At the r2SCAN level, orthorhombic Ge1 Ra2 (space group Pnma) shows a mean Bader charge (Ra) of 1.07 e and a mean Bader charge (Ge) of -2.14 e.
At the r2SCAN+rVV10 level, monoclinic Na1 Np1 S4 Tl2 (space group P2/m) shows a mean Bader charge (Na) of 0.86 e, a mean Bader charge (Tl) of 0.61 e, a mean Bader charge (Np) of 2.01 e and a mean Bader charge (S) of -1.02 e.
According to r2SCAN, orthorhombic Ba2 Ga3 Mg5 (space group Ibam) has a mean Bader charge (Ba) of 1.17 e, a mean Bader charge (Mg) of 0.93 e and a mean Bader charge (Ga) of -2.33 e.
At the r2SCAN level, Hf2AgZn6 (space group P6/mmm) shows a mean Bader charge (Hf) of 1.26 e, a mean Bader charge (Ag) of -0.12 e and a mean Bader charge (Zn) of -0.40 e.
At the r2SCAN+U level, Na4LiCe3O8 (space group R-3m) shows a mean Bader charge (Na) of 0.87 e, a mean Bader charge (Li) of 0.92 e, a mean Bader charge (Ce) of 2.21 e and a mean Bader charge (O) of -1.38 e.
At the r2SCAN level, triclinic Ca1 O8 P2 Pa1 (space group P-1) shows a mean Bader charge (Ca) of 1.68 e, a mean Bader charge (Pa) of 2.85 e, a mean Bader charge (P) of 3.88 e and a mean Bader charge (O) of -1.54 e.
According to r2SCAN, tetragonal Ga1 Ir1 Pd1 Sn1 Sr1 (space group P4/nmm) has a mean Bader charge (Sr) of 1.43 e, a mean Bader charge (Ir) of -1.40 e, a mean Bader charge (Pd) of -0.74 e, a mean Bader charge (Ga) of 0.44 e and a mean Bader charge (Sn) of 0.26 e.
According to r2SCAN+rVV10, rhombohedral Br8 Cd1 In3 Na3 (space group R-3m) has a mean Bader charge (Na) of 0.87 e, a mean Bader charge (Cd) of 1.09 e, a mean Bader charge (In) of 0.73 e and a mean Bader charge (Br) of -0.74 e.
At the r2SCAN level, hexagonal Al3 Rh1 Sr2 (space group P63/mmc) shows a mean Bader charge (Sr) of 1.23 e, a mean Bader charge (Rh) of -2.50 e and a mean Bader charge (Al) of 0.01 e.
According to r2SCAN+U, tetragonal Cd1 Cl6 Li1 Mn1 (space group P42nm) has a mean Bader charge (Li) of 0.92 e, a mean Bader charge (Cd) of 1.24 e, a mean Bader charge (Mn) of 1.63 e and a mean Bader charge (Cl) of -0.63 e.
According to r2SCAN, orthorhombic Ni4 Ti11 Zn9 (space group Cmmm) has a mean Bader charge (Ti) of 1.18 e, a mean Bader charge (Ni) of -1.36 e and a mean Bader charge (Zn) of -0.84 e.
According to r2SCAN+rVV10, rhombohedral Np1 Rb3 S8 Tb3 (space group R-3m) has a mean Bader charge (Rb) of 0.82 e, a mean Bader charge (Tb) of 1.96 e, a mean Bader charge (Np) of 2.05 e and a mean Bader charge (S) of -1.30 e.